Calculated properties

- CaZrGeO5 in P-1, (10-2) slab, outermost layer O, subsurface O and O, from the bulk band edges: r²SCAN E_vac − E_CBM 3.59 eV
- AgAsSe2 in R-3m, (11-20) slab, outermost layer AgAsSe2, subsurface AgAsSe2, from the bulk band edges: HSE06 E_vac − E_CBM 4.47 eV
- monoclinic Na3VF6, (10-1) slab, outermost layer F, subsurface F, from the bulk band edges: HSE06 E_vac − E_CBM 3.08 eV
- γ-Y2Si2O7, (010) slab, outermost layer O, subsurface O and Y, from the bulk band edges: HSE06 E_vac − E_CBM 1.29 eV
- Sr2Cu3O4Cl2 in I4/mmm, (103) surface, ending in half a plane of Cu over O2Cl, from the bulk band edges: r²SCAN E_vac − E_CBM 4.08 eV
- FeSn(PO4)2 in P2_1/m, (001) slab, outermost layer O, subsurface P, from the bulk band edges: r2SCAN+U E_vac − E_CBM 6.74 eV
- In7GaO12 in C2/c, (110) slab, outermost layer In, subsurface 3 O, from the bulk band edges: HSE06 E_vac − E_CBM 4.75 eV
- PbTiO3 in P2/c, (110) slab, outermost layer O, subsurface PbTi, from the bulk band edges: r²SCAN E_vac − E_CBM 3.23 eV
- BaLaBi2S6 in P2_1/c, (001) slab, outermost layer Bi (out of BiS), subsurface S, S (out of BiS), Ba, S, LaS, S, Bi, S, S, Bi, S, LaS, S, Ba and BiS, from the bulk band edges: r2SCAN+rVV10 E_vac − E_CBM 3.10 eV
- In2Se5 in I4/m, (100) slab, outermost layer 2 Se, subsurface In2Se, from the bulk band edges: r2SCAN+rVV10 E_vac − E_CBM 4.78 eV
- SrAs2O4 in C2, (40-1) slab, outermost layer As, subsurface O, O, O, As, Sr, O and As, from the bulk band edges: HSE06 E_vac − E_CBM 1.62 eV
- CsOH·3H2O in P2_1/c, (100) slab, outermost layer 2 H, subsurface 2 O, from the bulk band edges: r2SCAN+rVV10 E_vac − E_CBM 0.91 eV
- AlTaO4 in C2/m, (001) surface, ending in 2 O over Al, from the bulk band edges: HSE06 E_vac − E_CBM 2.52 eV
- CaSiP2 in I-42d, (101) slab, outermost layer a half layer of P, subsurface Ca, from the bulk band edges: HSE06 E_vac − E_CBM 2.42 eV
- Bi3AsS6 in Cmc2_1, (130) slab, outermost layer 2 S, subsurface Bi, from the bulk band edges: r2SCAN+rVV10 E_vac − E_CBM 3.89 eV
- BaSrZn2O2Se2 in P3m1, (10-10) slab, outermost layer a half layer of Zn2O2, subsurface SrSe, from the bulk band edges: HSE06 E_vac − E_CBM 2.18 eV
- FeMo2S4 in C2/c, (20-1) slab, outermost layer a half layer of S, subsurface a half layer of S, Fe, Fe, Mo, Mo, 2 S, a half layer of S, 2 S, 2 S, Mo, Mo, Fe, Fe, Mo, Mo, 2 S, 2 S and 2 S, from the bulk band edges: HSE06 E_vac − E_CBM 3.93 eV
- Y3NbO7 in P-1, (102) slab, outermost layer O, subsurface O and O, from the bulk band edges: HSE06 E_vac − E_CBM 3.03 eV
- Ba3B2N4 in P2_12_12_1, (011) slab, outermost layer Ba, subsurface N, from the bulk band edges: r²SCAN E_vac − E_CBM -0.49 eV
- MnInO3 in P6_3cm, (11-20) slab, outermost layer Mn3O5, subsurface O, from the bulk band edges: HSE06 E_vac − E_CBM 3.77 eV
- AgAlGe2O6 in C2/c, (110) slab, outermost layer O, subsurface Ag, from the bulk band edges: r²SCAN E_vac − E_CBM 6.06 eV
- La2Mo3O12 in C2/c, (110) slab, outermost layer O, subsurface a half layer of O, MoO, a half layer of O and O, from the bulk band edges: HSE06 E_vac − E_CBM 4.12 eV
- InSiO3 in P-31m, (10-10) surface, ending in 2 O over Si, from the bulk band edges: HSE06 E_vac − E_CBM 3.93 eV
- chalcopyrite MgSiP2, (101) slab, outermost layer a half layer of P, subsurface Mg, from the bulk band edges: HSE06 E_vac − E_CBM 3.33 eV
- Ca2HfO4 in Pbam, (110) slab, outermost layer Ca, subsurface O, from the bulk band edges: HSE06 E_vac − E_CBM -0.37 eV
- MgHgS2 in P-4m2, (001) surface, ending in half a plane of Hg over S, from the bulk band edges: r²SCAN E_vac − E_CBM 4.67 eV
- CdZnTe2 in P3m1, (10-10) slab, outermost layer ZnTe, subsurface CdTe, from the bulk band edges: r2SCAN+rVV10 E_vac − E_CBM 4.18 eV
- MgIrF6 in R-3, (01-12) slab, outermost layer a half layer of F, subsurface 2 F and MgIr, from the bulk band edges: r²SCAN E_vac − E_CBM 7.08 eV
- Sn6SiO8 in P6_3mc, (10-10) slab, outermost layer Sn, subsurface O, from the bulk band edges: r²SCAN E_vac − E_CBM 3.36 eV
- SrSnO3 in Imma, (121) surface, ending in 2 O over O, from the bulk band edges: r²SCAN E_vac − E_CBM 4.29 eV
- NiHfF6 in Fm-3m, (100) surface, ending in half a plane of F over NiHfF4, from the bulk band edges: HSE06 E_vac − E_CBM 3.29 eV
- Na3AlS3 in P2_1/c, (001) slab, outermost layer S, subsurface Na, from the bulk band edges: HSE06 E_vac − E_CBM 1.52 eV